tetragonal Si2BP (No. 122) / AMSET without the carriers' screening of phonons (r2SCAN's bands fitted to HSE06's, with spin-orbit coupling) / polar optical phonon (POP) fraction of intrinsic hole scattering at 600 K: 73 % / AMSET p-type PF_best/PF_worst at 600 K and the optimal doping for the best axis: 1.0 / maximum p-type power factor along the best axis at 600 K from AMSET: 63.2 μW/(cm K²) / AMSET electrical conductivity at 600 K for a hole concentration of 10¹⁹ cm⁻³: 153 S/cm / μp from AMSET at 600 K and 10¹⁹ holes/cm³: 95 cm²/(V s)
wurtz-stannite ZnCu2SiS4 / AMSET without the carriers' screening of phonons (r2SCAN's bands fitted to HSE06's, with spin-orbit coupling) / polar optical phonon (POP) fraction of intrinsic hole scattering at 600 K: 97 % / AMSET p-type PF_best/PF_worst at 600 K and the optimal doping for the best axis: 3.0 / maximum p-type power factor along the best axis at 600 K from AMSET: 13.6 μW/(cm K²) / AMSET electrical conductivity at 600 K for a hole concentration of 10¹⁹ cm⁻³: 13 S/cm / μp from AMSET at 600 K and 10¹⁹ holes/cm³: 8 cm²/(V s)
tetragonal Al2SiTe (No. 122) / AMSET without the carriers' screening of phonons (r2SCAN's bands fitted to HSE06's, with spin-orbit coupling) / polar optical phonon (POP) fraction of intrinsic hole scattering at 600 K: 87 % / AMSET p-type PF_best/PF_worst at 600 K and the optimal doping for the best axis: 1.2 / maximum p-type power factor along the best axis at 600 K from AMSET: 34.3 μW/(cm K²) / AMSET electrical conductivity at 600 K for a hole concentration of 10¹⁹ cm⁻³: 65 S/cm / μp from AMSET at 600 K and 10¹⁹ holes/cm³: 40 cm²/(V s)
Na2Sr3P4 (P21/c) / AMSET without the carriers' screening of phonons (r2SCAN's bands fitted to HSE06's, with spin-orbit coupling) / polar optical phonon (POP) fraction of intrinsic hole scattering at 600 K: 91 % / AMSET p-type PF_best/PF_worst at 600 K and the optimal doping for the best axis: 19.3 / maximum p-type power factor along the best axis at 600 K from AMSET: 4.1 μW/(cm K²) / AMSET electrical conductivity at 600 K for a hole concentration of 10¹⁹ cm⁻³: 5 S/cm / μp from AMSET at 600 K and 10¹⁹ holes/cm³: 3 cm²/(V s)